First-principles data

SevenNet-l3i5 (machine-learned potential) run on rhombohedral CdTiBr6 (R-3) finished: bulk modulus B_0 = 18 GPa